According to r²SCAN on HSE06 geometries, F on O's site next to Fe on Ga's site in beta-Ga2O3 (C2/m) (charge 0, spin 2, on the O site with 3 Ga at a mean 1.91 Å and the Ga site with 6 O at a mean 2.00 Å, about C1 symmetry, nucleus: Ga with 4 O at 1.82 to 1.87 Å, 3.3 Å from the atom with the most spin) (remark: the isotropic part lacks core polarization; in a test radical the isotropic part was over 25% off the all-electron value) has a ⁶⁹Ga isotropic hyperfine coupling of 9.95 MHz and a Ga-69 dipolar hyperfine constant A_dip (A∥ = A_iso + 2A_dip) of 0.63 MHz.